At the LDA level, tetragonal Ag1 K5 O2 Pt1 (#123) (remark: doubtful: it includes the strain energy of another functional's geometry) shows a formation energy per atom of -0.7 eV atom⁻¹.

At the HSE06 level, tetragonal Fe2 Mn5 Pt7 (#123) (remark: not the ground state) shows a formation energy per atom of -0.7 eV atom⁻¹.